crystal; case; functional; remark; quadrupole coupling C_Q of ¹⁷O [MHz]; field-gradient asymmetry η
amorphous form of InGaZnO4; "O atom (bonded to 1 In, 1 Ga and 1 Zn; 2.55 Å from the defect) at an O vacancy holding one H (charge -1; as H on metal; the missing O was bonded to 1 In and 2 Zn; nearest metals Zn at 1.9 Å, In at 2.2 Å, Zn at 2.4 Å, Ga at 3.0 Å and Zn at 3.5 Å)"; r2SCAN; "such values missed their lab check; a learned potential made the glass; metals trap two of the electrons, and in HSE06 such forms are almost never as stable as charge +1"; 5.65; 0.76